First-principles data

At the PBEsol level, Fe2 Mn1 Ni3 (space group P2/m) (-2.25% biaxial strain in the (001) plane) shows an average DOS within approximately ±0.2 eV of the Fermi level of 1.031 states/eV per atom, a DOS spin polarization near EF of 27.33 %, a maximum spin magnetic moment on a single atom of 2.359 μ_B and a mean biaxial stress (tension positive) of -10.94 GPa.
According to AM05, In5 Pd1 Sn2 (space group Pmm2) has an average DOS within approximately ±0.2 eV of the Fermi level of 0.430 states/eV per atom.
At the RPBE level, L11 NiCu (space group R-3m) shows an average DOS within approximately ±0.2 eV of the Fermi level of 0.859 states/eV per atom and a mean magnitude of the group velocity on the Fermi surface of 3.483 10⁵ m/s.
At the WC level, Mo1 Na1 O2 (space group R-3m) shows an average DOS within approximately ±0.2 eV of the Fermi level of 0.263 states/eV per atom and a mean magnitude of the group velocity on the Fermi surface of 6.316 10⁵ m/s.
At the LDA level, Mn6SnGe (space group P4/mmm) (+1% uniaxial strain along [100]) (remark: not the ground state) shows an average DOS within approximately ±0.2 eV of the Fermi level of 1.102 states/eV per atom, a DOS spin polarization near EF of -20.23 % and a maximum spin magnetic moment on a single atom of 2.559 μ_B.
According to LDA+U, H1 Mn1 O2 (space group Cmcm) has an average DOS within approximately ±0.2 eV of the Fermi level of 0.246 states/eV per atom, a DOS spin polarization near EF of 100 % and a maximum spin magnetic moment on a single atom of 3.921 μ_B.
According to LDA, CoPt2NiAl4 (space group Pm) has an average DOS within approximately ±0.2 eV of the Fermi level of 0.292 states/eV per atom.
At the PBEsol level, Ag1 Pt1 (space group P-6m2) (on the lattice of AgAl) shows an average DOS within approximately ±0.2 eV of the Fermi level of 0.457 states/eV per atom, a mean magnitude of the group velocity on the Fermi surface of 6.666 10⁵ m/s, an unscreened plasma energy averaged over polarisation directions of 6.044 eV, an intraband plasma frequency ωp (E ∥ ab) of 6.873 eV, an unscreened plasma frequency along c of 3.888 eV and a bulk resistivity × MFP, directional mean of 9.615 10⁻¹⁶ Ω m².